crystal; case; method; remark; result
amorphous SiO2 film surface with an areal OH density of 4.1/nm²; "(1,3-cyclohexadiene)(methylcyclopentadienyl)iridium adsorbed on a full inhibitor layer of (dimethylamino)trimethylsilane (bound by SiMe3(NMe2) + H* → SiC3H9* + C2H7N; 2.8 per nm²), less one molecule per cell,, supercell area 1.45 nm², p_gas = 10 Pa"; transition-state theory on rev-vdW-DF2//r2SCAN+rVV10; "not checked against measurements; one patch of a glass that a learned potential made; the slab has a lower form; with estimated vibrations"; common logarithm of the fraction of sites occupied by the intact molecule at equilibrium at 250 °C, disregarding reactions -9.2
bare W(110) surface; "tetrakis(dimethylamido)hafnium adsorbed on a full inhibitor layer of pentanenitrile (bound by BuCN → C5H8N* + ½ H2; 2.7 per nm²), less one molecule per cell,, supercell area 1.48 nm², p_gas = 10 Pa"; transition-state theory on r2SCAN+rVV10; "not checked against measurements; with estimated vibrations"; common logarithm of the fraction of sites occupied by the intact molecule at equilibrium at 250 °C, disregarding reactions -5.9
clean TiN (100) facet; "WOCl4 adsorbed on a full inhibitor layer of aniline (bound by aniline → C6H6N* + ½ H2; 4.5 per nm²), less one molecule per cell,, supercell area 1.78 nm², p_gas = 10 Pa"; transition-state theory on r2SCAN+rVV10; "not checked against measurements; with estimated vibrations"; common logarithm of the fraction of sites occupied by the intact molecule at equilibrium at 400 °C, disregarding reactions 0.0
bare cubic TaN(100), distorted; "HfCl4 adsorbed on a full inhibitor layer of aniline (bound by aniline → C6H6N* + ½ H2; 3.9 per nm²), less one molecule per cell,, supercell area 1.54 nm², p_gas = 10 Pa"; transition-state theory on optB88-vdW//r2SCAN+rVV10; "not checked against measurements; its electronic state is in doubt; the ideal slab's distortion is peculiar to this cell; with estimated vibrations"; common logarithm of the fraction of sites occupied by the intact molecule at equilibrium at 250 °C, disregarding reactions 0.0
hydroxylated rutile SnO2(110), with 4.7 terminal OH and 4.7 bridging OH per nm²; MoCl5 adsorbed, 1.29 nm² cell, gas at 10 Pa; transition-state theory on r2SCAN+rVV10; "not checked against measurements; includes a surface proton's move; sensitive to the slab's thickness"; common logarithm of the fraction of sites occupied by the intact molecule at equilibrium at 250 °C, disregarding reactions 0.0
wz-CoO(0001) with 5.7 bridging OH nm⁻², as a model of the native oxide on cobalt; "tricarbonyl(trimethylenemethane)ruthenium adsorbed on a full inhibitor layer of ethanol (bound by EtOH + OH* → C2H5O* + H2O; 5.7 per nm²), less one molecule per cell,, supercell area 1.40 nm², p_gas = 10 Pa"; transition-state theory on optB88-vdW//r2SCAN+rVV10; "not checked against measurements; this method nearly closes the oxide's gap; with estimated vibrations"; common logarithm of the fraction of sites occupied by the intact molecule at equilibrium at 250 °C, disregarding reactions -9.8
bare Mo(110); "bis(ethylbenzene)molybdenum adsorbed on a full inhibitor layer of butylphosphonic acid (bound by BuPO3H2 → PC4H10O3* + ½ H2; 5.9 per nm²), less one molecule per cell,, 1.54 nm² cell, gas at 10 Pa"; transition-state theory on r2SCAN+rVV10; "not checked against measurements; the reference layer relaxed to a lower form; with estimated vibrations"; common logarithm of the fraction of sites occupied by the intact molecule at equilibrium at 250 °C, disregarding reactions -9.5
bare Ir(111) surface; "bis(ethylcyclopentadienyl)ruthenium adsorbed on a full inhibitor layer of (dimethylamino)trimethylsilane (bound by SiMe3(NMe2) → SiC5H14N* + ½ H2; 1.9 per nm²), supercell area 1.59 nm², p_gas = 10 Pa"; transition-state theory on r2SCAN+rVV10; "not checked against measurements; with estimated vibrations"; common logarithm of the fraction of sites occupied by the intact molecule at equilibrium at 250 °C, disregarding reactions -6.6